DFT results

We ran the relaxation of a second structure type (r²SCAN+rVV10) on wurtzite MgTe and found that its DFT-calculated bandgap Eg of the NaCl-type polymorph is 0.98 eV.